LaPtZnGe2 (I-4m2) by r²SCAN -> mean La Bader volume 21.7 Å^3, mean Pt Bader volume 23.1 Å^3, mean Zn Bader volume 13.9 Å^3, mean Ge Bader volume 18.9 Å^3
CaZn$_2$Ga$_2$ (I4/mmm) by r²SCAN -> mean Ca Bader volume 14.4 Å^3, mean Zn Bader volume 17.9 Å^3, mean Ga Bader volume 22.0 Å^3
YBSe$_3$ (P2$_1$/c) by r²SCAN -> mean Y Bader volume 15.6 Å^3, mean B Bader volume 7.3 Å^3, mean Se Bader volume 29.8 Å^3
CrRh$_4$CuGa$_2$ (P4/mmm) by r²SCAN -> mean Cr Bader volume 9.5 Å^3, mean Rh Bader volume 16.1 Å^3, mean Cu Bader volume 10.5 Å^3, mean Ga Bader volume 10.9 Å^3
Y$_4$PdCu$_3$ (Pmm2) by r²SCAN -> mean Y Bader volume 17.4 Å^3, mean Pd Bader volume 28.9 Å^3, mean Cu Bader volume 25.2 Å^3
KY(SO4)2 (P-3) by r²SCAN -> mean K Bader volume 21.0 Å^3, mean Y Bader volume 12.6 Å^3, mean S Bader volume 3.5 Å^3, mean O Bader volume 17.7 Å^3
MoPt$_{12}$Cu$_3$ (P4/mmm) by r²SCAN -> mean Mo Bader volume 11.9 Å^3, mean Pt Bader volume 16.0 Å^3, mean Cu Bader volume 10.0 Å^3
Mg5In2Ga2 (Cmce) by r²SCAN -> mean Mg Bader volume 8.0 Å^3, mean In Bader volume 41.4 Å^3, mean Ga Bader volume 37.1 Å^3
K$_2$Li$_2$TiSe$_4$ (I-42m) by r2SCAN+rVV10 -> mean K Bader volume 23.9 Å^3, mean Li Bader volume 4.1 Å^3, mean Ti Bader volume 10.9 Å^3, mean Se Bader volume 50.0 Å^3
La$_3$Ag$_2$In (P4/mmm) by r²SCAN -> mean La Bader volume 25.5 Å^3, mean Ag Bader volume 30.7 Å^3, mean In Bader volume 35.2 Å^3
GaV2O5 (C2/c) by r2SCAN+U -> mean Ga Bader volume 8.7 Å^3, mean V Bader volume 7.9 Å^3, mean O Bader volume 14.1 Å^3
Fe$_6$Ge$_2$P (P-62m) by r²SCAN -> mean Fe Bader volume 10.8 Å^3, mean Ge Bader volume 14.8 Å^3, mean P Bader volume 13.0 Å^3
YAgAs$_2$ (Pnma) by r²SCAN -> mean Y Bader volume 15.4 Å^3, mean Ag Bader volume 17.9 Å^3, mean As Bader volume 24.7 Å^3
C$_2$H$_{11}$N$_9$O$_8$ (Cc) by r2SCAN+rVV10 -> mean C Bader volume 4.1 Å^3, mean H Bader volume 2.4 Å^3, mean O Bader volume 14.8 Å^3, mean N Bader volume 11.8 Å^3
Ba$_2$Pd$_3$CuGa$_4$ (P-4m2) by r²SCAN -> mean Ba Bader volume 25.1 Å^3, mean Pd Bader volume 23.6 Å^3, mean Cu Bader volume 17.5 Å^3, mean Ga Bader volume 18.1 Å^3
GaGeF$_5$ (Immm) by r²SCAN -> mean Ga Bader volume 6.4 Å^3, mean Ge Bader volume 14.8 Å^3, mean F Bader volume 15.5 Å^3
Ba$_2$CuTe$_2$F$_2$ (P-4m2) by r2SCAN+rVV10 -> mean Ba Bader volume 24.8 Å^3, mean Cu Bader volume 15.6 Å^3, mean Te Bader volume 39.7 Å^3, mean F Bader volume 14.8 Å^3
Ta$_2$CN (P4/mmm) by r²SCAN -> mean Ta Bader volume 10.8 Å^3, mean C Bader volume 11.4 Å^3, mean N Bader volume 10.4 Å^3
MgZnGa (C2/m) by r²SCAN -> mean Mg Bader volume 6.7 Å^3, mean Zn Bader volume 21.2 Å^3, mean Ga Bader volume 24.4 Å^3
Y$_2$Nb$_4$Ga$_3$C$_3$ (C2/c) by r²SCAN -> mean Y Bader volume 15.1 Å^3, mean Nb Bader volume 14.2 Å^3, mean Ga Bader volume 21.7 Å^3, mean C Bader volume 12.8 Å^3
NaCr(CO$_3$)$_2$ (R-3) by r2SCAN+U -> mean Na Bader volume 8.1 Å^3, mean Cr Bader volume 7.8 Å^3, mean C Bader volume 3.0 Å^3, mean O Bader volume 13.3 Å^3
ZnGa$_5$Al$_2$ (P-1) by r²SCAN -> mean Zn Bader volume 15.8 Å^3, mean Ga Bader volume 18.1 Å^3, mean Al Bader volume 13.8 Å^3
NH4Co(HCO2)Cl2 (C2/c) by r2SCAN+U+rVV10 -> mean N Bader volume 15.9 Å^3, mean H Bader volume 3.3 Å^3, mean Co Bader volume 9.9 Å^3, mean C Bader volume 6.7 Å^3, mean O Bader volume 15.4 Å^3, mean Cl Bader volume 29.0 Å^3
YMg$_2$Pd$_4$In (R-3m) by r²SCAN -> mean Y Bader volume 14.1 Å^3, mean Mg Bader volume 5.9 Å^3, mean Pd Bader volume 24.4 Å^3, mean In Bader volume 17.8 Å^3